DFT results

ordered Ba1.5Ca0.5Ag2SeTeF2 (I4mm, tetragonal) by HSE => density 6.184 g/cm^3, mean nearest-neighbour distance 2.635 Å, unit cell dimension a 6.204 Å, c-axis lattice parameter 19.15 Å, mean bond length at the Ba site for 4-fold coordination 2.688 Å, mean bond length at the Ca site for 4-fold coordination 2.333 Å